Fe2Co4NiPtB4 [Amm2]
functional: AM05
magnetization M: 0.7 μ_B/atom

ordered Cs0.5Rb0.5CdAs [P-3m1], keeping the CsKCd2As2 lattice
functional: TASK
calculated E_gap: 0.8 eV

Ca2Ag [I4/mcm]
functional: HSE06
electronic density of states near the Fermi level (within about 0.4 eV): 0.612 states/eV per atom

SiBr4 [I-42m]
functional: DD-RSH-CAM
calculated E_gap: 7.6 eV

ScGa2 [P6/mmm]
functional: PBEsol
formation energy from the elements: -0.6 eV per atom

Rh6Cu3Sn2Si [Immm]
functional: PBEsol
polycrystalline longitudinal sound velocity: 5.399 km/s
S-wave velocity of the polycrystalline material: 2.612 km/s
θD from elastic constants: 365.3 K

MoMgZn2 [P4/mmm], keeping the MoAgZn2 lattice
functional: r2SCAN
average nearest-neighbor distance ⟨dNN⟩: 2.700 angstrom
⟨d⟩ from the Mg site to its 12 NNs: 2.794 angstrom

SnHfO3 [P21/m], on the lattice of PbHfO3
functional: Hartree-Fock
calculated E_gap: 8.1 eV

ordered SnYCuAs1.5P0.5 [Cm]
functional: r2SCAN+D3(BJ)
atomic volume: 22 Å^3/atom

ScInS2 [R3m]
functional: MS2
calculated minimum direct band gap: 1.693 eV

ordered In0.8Al0.2As0.4Sb0.6 [Cm]
functional: r2SCAN
average distance between In and its 4 nearest neighbours: 2.756 angstrom

Cd2MgSTe2 [P3m1]
functional: PBEsol+D3(BJ)
formation energy from the elements: -0.5 eV per atom

NbRu2Pt [P4/mmm]
functional: TM
atomic volume: 15 Å^3/atom

ScBiO4 [C2/c], on the lattice of YBiO4
functional: mBEEF
calculated minimum direct band gap: 1.090 eV

BaAuSn [P63/mmc], (11-20)-plane biaxial strain: +0.75%
functional: HSEsol
lowest zone-center optical phonon frequency (negative if imaginary): 33.60 cm^-1

HgSnBiAs [I212121]
functional: HISS
atomic volume: 32 Å^3/atom